First-principles data

When a Si atom (bonded to 4 O at 1.58 to 1.68 Å; 3.3 Å from the defect's centre; 0.3 Å into the amorphous SiO2 from the interface) at an O vacancy (charge +2; 3.2 Å into the amorphous SiO2 from the interface) in a stack of a-SiO2/a-InGaZnO4 stack is calculated with HSE06 ΔSCF (remark: atoms' shifts narrowly missed their lab check; one small model of the interface; includes a wider rearrangement of the stack; atoms move off their sites; the frozen core made Si's shifts 12% too large in test molecules), the Si 2p chemical shift from the average binding energy in the bulk-like region of the amorphous SiO2 in the absence of the defect is 0.05 eV.

We ran PBEsol ΔSCF on HSE06 geometries on a Si atom (bonded to 1 H at 1.48 Å and 3 Si at 2.32 to 2.33 Å; bonded to the added H; 2.0 Å into the Si from the interface) at a Si vacancy with added 2 H (charge 0; 3.4 Å into the Si from the interface) in a stack of SiO2 on (001) silicon (model 3) (remark: atoms' shifts narrowly missed their lab check; one small model of the interface; the frozen core made Si's shifts 12% too large in test molecules) and found that its ΔBE(Si 2p) vs. the interior mean of defect-free Si is -0.18 eV, its silicon 2p chemical shift excluding final-state screening, referred to the average photoemission line inside the Si without the defect is -0.46 eV and its screening contribution to the Si 2p binding-energy shift with respect to the average inside the silicon without the defect is 0.28 eV.

When a Si atom (bonded to 2 O at 1.63 to 1.65 Å and 2 Si at 2.36 to 2.38 Å; bonded to the added O; 0.4 Å into the Si from the Si/SiO2 interface at the channel's lower face) at a Si dangling bond (backed by two Si and one O) with added OH (charge 0; 0.7 Å into the amorphous SiO2 from the Si/SiO2 interface at the channel's lower face) in a stack of La-doped HfO2/SiO2 bilayer on the Si(001) substrate is calculated with r2SCAN ΔSCF on HSE06 geometries (remark: atoms' shifts narrowly missed their lab check; one small model of the interface; the frozen core made Si's shifts 12% too large in test molecules), the defect-induced shift in the Si 2p binding energy of the same atom is 0.46 eV.

We ran r2SCAN ΔSCF on HSE06 geometries on a Si atom (bonded to 1 O at 1.61 Å, 2 N at 1.67 to 1.81 Å and 1 Br at 2.19 Å; bonded to the added Br; 0.7 Å into the amorphous Si3N4 from the interface) at a Si dangling bond (backed by two N and one O) with added Br (charge 0; 0.2 Å into the amorphous SiO2 from the interface) in a stack of SiO2/Si3N4 interface (remark: atoms' shifts narrowly missed their lab check; one small model of the interface; the frozen core made Si's shifts 12% too large in test molecules) and found that its Si 2p chemical shift from the average binding energy in the bulk-like region of the amorphous Si3N4 in the absence of the defect is 0.63 eV.

When a Si atom (bonded to 4 C at 1.88 to 1.90 Å; 4.2 Å from the defect's centre; 6.8 Å into the 4H-SiC from the other interface) at interstitial H (charge +1; 7.3 Å into the 4H-SiC from the interface) in a stack of nitrided SiO2 film on a 4H-SiC(11-20) substrate is calculated with PBEsol ΔSCF on HSE06 geometries (remark: atoms' shifts narrowly missed their lab check; one small model of the interface; the frozen core made Si's shifts 12% too large in test molecules), the Si 2p BE shift (reference: mean peak position inside defect-free 4H-SiC) is 0.36 eV, the initial-state Si 2p CLS vs. the mean line of the defect-free 4H-SiC interior is 0.37 eV and the final-state shift ΔE_final(Si 2p) vs. the mean line inside defect-free 4H-SiC is -0.01 eV.

When F on C's site next to Si on C's site in 4H-SiC [P63mc] (4H polytype, charge +3, on the C site with 4 Si at 1.89 Å, atom: Si with 4 Si at 2.13 to 2.20 Å, part of the defect) is calculated with r2SCAN ΔSCF (remark: such values missed their lab check; the frozen core may make Si's shifts 10 to 20% too large), the Si 2p core-level shift with respect to the site-averaged pristine bulk value is -1.68 eV, the initial-state component of the Si 2p XPS chemical shift, referenced to the mean of all silicon sites in the defect-free crystal is -1.39 eV and the screening contribution to the Si 2p binding-energy shift vs. the silicon site average in the pristine crystal is -0.29 eV.

We ran r2SCAN ΔSCF on HSE06 geometries on a Si atom (bonded to 1 O at 1.64 Å and 3 Si at 2.35 to 2.37 Å; bonded to the added O; 1.1 Å into the Si0.75Ge0.25 from the interface) at an N dangling bond (backed by two Si) with O in place of the N (charge 0; 0.1 Å into the amorphous SiO2 from the interface) in a stack of nitrided SiO2 on Si0.75Ge0.25(110) strained to Si (remark: atoms' shifts narrowly missed their lab check; one small model of the interface; the frozen core made Si's shifts 12% too large in test molecules) and found that its defect-induced shift in the Si 2p binding energy of the same atom is 0.45 eV.

We ran r2SCAN ΔSCF on HSE06 geometries on a Si atom (bonded to 1 O at 1.62 Å, 1 F at 1.78 Å, 1 Si at 2.35 Å and 1 Ge at 2.44 Å; bonded to the added F; 0.3 Å into the Si0.75Ge0.25 from the Si0.75Ge0.25/SiO2 interface at the channel's upper face) at an O vacancy with added F (charge +1; at the Si0.75Ge0.25/SiO2 interface at the channel's upper face) in a stack of HfO2/SiO2/strained-Si0.75Ge0.25(001) stack (Si in-plane lattice parameter) (remark: atoms' shifts narrowly missed their lab check; one small model of the interface; the alloy is an ordered stand-in; a final state kept from drawing electrons into an empty level; the frozen core made Si's shifts 12% too large in test molecules) and found that its defect-induced shift in the Si 2p binding energy of the same atom is 1.01 eV.

We ran PBEsol ΔSCF on HSE06 geometries on a Si atom (bonded to 3 Si at 2.31 to 2.36 Å and 1 Sb at 2.62 Å; bonded to the added Sb; 2.0 Å into the Si from the interface) at a Si dangling bond (backed by two Si and one O) with Sb in place of the Si (charge 0; 0.1 Å into the Si from the interface) in a stack of HfO2 on (001) silicon (remark: atoms' shifts narrowly missed their lab check; one small model of the interface; the frozen core made Si's shifts 12% too large in test molecules) and found that its ΔBE(Si 2p) vs. the interior mean of defect-free Si is -0.03 eV, its silicon 2p chemical shift excluding final-state screening, referred to the average photoemission line inside the Si without the defect is -0.03 eV and its screening contribution to the Si 2p binding-energy shift with respect to the average inside the silicon without the defect is 0.00 eV.

We ran PBEsol ΔSCF on HSE06 geometries on a Si atom (bonded to 4 O at 1.61 to 1.67 Å; 3.8 Å from the defect's centre; 0.8 Å into the amorphous SiO2 from the interface) at interstitial O (charge +2; 1.8 Å into the amorphous HfO2 from the interface) in a stack of a-HfO2/a-SiO2 stack (remark: atoms' shifts narrowly missed their lab check; one small model of the interface; includes a wider rearrangement of the stack; atoms move off their sites; the frozen core made Si's shifts 12% too large in test molecules) and found that its Si 2p chemical shift from the average binding energy in the bulk-like region of the amorphous SiO2 in the absence of the defect is 0.60 eV, its Si 2p initial-state shift with respect to the average binding energy in the interior of the amorphous SiO2 without the defect is 0.92 eV and its Si 2p binding energy shift arising from final-state effects, relative to the average line inside the amorphous SiO2 in the absence of the defect is -0.32 eV.

When a Si atom (bonded to 2 O at 1.60 to 1.75 Å and 2 N at 1.67 Å; 1.6 Å from the defect's centre; 1.0 Å into the amorphous Si4O5N2 from the interface) at an N vacancy (charge +1; 0.4 Å into the amorphous Si4O5N2 from the interface) in a stack of Si4O5N2 on (001) silicon is calculated with PBEsol ΔSCF on HSE06 geometries (remark: atoms' shifts narrowly missed their lab check; one small model of the interface; atoms move off their sites; the frozen core made Si's shifts 12% too large in test molecules; includes this model's interface dipole), the ΔBE(Si 2p) vs. the interior mean of defect-free Si is 3.43 eV, the silicon 2p chemical shift excluding final-state screening, referred to the average photoemission line inside the Si without the defect is 2.01 eV and the screening contribution to the Si 2p binding-energy shift with respect to the average inside the silicon without the defect is 1.42 eV.